## tantalum solute at the Σ11[11̄0](113) symmetrical tilt grain boundary in face-centered cubic copper, one solute atom per 0.85 nm²
DFT-r2SCAN results
remark: not checked against measurements
free-surface segregation energy from a substitutional site in bulk Cu (negative if bound) (solute left where the cleavage finds it): 0.94 eV

## Ti at the coincidence interface of Cu(001) with TiN(001), one solute atom per 0.83 nm², matched at 13:9 surface cells, rotated by 33.7°, TiN strained by 1.5% and 1.5%
DFT-r2SCAN results
remark: not checked against measurements; an idealized interface, with no sites tried inside the TiN
free-surface segregation energy from a substitutional site in bulk Cu (negative if bound) (solute on the TiN fracture surface): 2.06 eV